First-principles data

| compound | case | functional | remark | pseudocubic lattice parameter, shortest axis [Å] | middle pseudocubic lattice parameter [Å] | longest pseudocubic lattice parameter [Å] |
|---|---|---|---|---|---|---|
| non-polar orthorhombic (Pbcn) HfO2 with Sn on 6.25% of the cation sites | clamped to the polar phase's (001) plane at +2% biaxial strain, in its own lowest orientation, one quasi-random Hf30Sn2O64 cell | LDA | not checked against measurements | 5.077 | 5.290 | 5.465 |
| t-phase HfO2 (space group P42/nmc) with 6.25 cation% Sr and 12.5 cation% Ta | fully relaxed, single Hf26Ta4Sr2O64 SQS | r2SCAN+rVV10 | not checked against measurements; the tetragonal cell is distorted, and is tetragonal only on average | 5.087 | 5.112 | 5.134 |
| vacancy-compensated Ba-doped Pca2₁ Hf0.5Zr0.5O2, Ba on 3.12% of cation sites and vacancies on 1.56% of O sites | in-plane lattice fixed to the polar phase's (111) plane at +3% biaxial strain, most stable orientation of this phase, one Zr16Hf15BaO63 special quasirandom structure | r²SCAN | not checked against measurements | 5.123 | 5.152 | 5.364 |